When a Fe-on-In substitution in zincblende indium phosphide (space group F-43m, cubic) (neutral, 5 unpaired electrons) is calculated with DFT (PBEsol), the Fe–P interatomic distance (4 closest P neighbours) is 2.32 Å and the longitudinal force constant ΦL(Fe–P) for the 4 P atoms nearest to Fe is 4.8 eV/Å².